DFT results

Task: estimate the HSE06 on r2SCAN geometries result for an O atom (bonded to 1 In, 2 Ga and 1 Zn; 2.87 Å from the defect) at an O vacancy holding two H (charge +2; as one H on metal and a hydroxyl; the missing O was bonded to 1 In, 1 Ga and 2 Zn; nearest metals Ga at 1.8 Å, In at 2.1 Å, Zn at 2.4 Å, Zn at 2.5 Å and In at 3.5 Å) in a-InGaZnO4 cooled at a rate of 270 × 10¹² K/s (remark: such values missed their lab check; a learned potential made the glass).
Answer: C_Q(¹⁷O) -1.71 MHz